r²SCAN+rVV10 gives monoclinic HgSb₂S₄ (C2/m) a calculated band-gap energy of 1.37 eV.
r2SCAN predicts that cubic ThPt (Pm3̄m) has a volume per atom of 23.8 Å^3/atom.